Calculated properties

We ran optPBE-vdW on the (100) surface of SrYSb [I4/mmm] (9.5 Å film) and found that its calculated energy band gap is 0.00 eV.

When Co2Pd2Ni3 [R3m] is calculated with MACE-MPA-0 (machine-learned potential), the lowest zone-centre optic mode frequency (negative when imaginary) is 53.13 cm⁻¹.